With r2SCAN+SOC, we obtain for the (001) surface of rock-salt ZrN (Fm-3m) (9.1 Å film) a γ_surf of 1.63 J/m².
Calculations on PdCu3(10-10) (#194) (9.0 Å film) with r2SCAN meta-GGA yield a γ_surf of 1.60 J/m².